Simulation summary

Calculations on Zn2SSe [P3m1] (at p = 1 GPa) with GLLB-SC yield a computed direct band gap of 2.750 eV. With HSE06@PBE, we obtain for cesium lithium chloride (CsLiCl2) [P4/nmm] a computed direct band gap of 6.702 eV. Calculations on Na3TaSe4 [I-42m] with HSE06 yield a computed bandgap energy of 3.12 eV. With HSE06, we obtain for barium copper oxide (Ba2CuO4) [I4/mmm] a computed bandgap energy of 0.00 eV.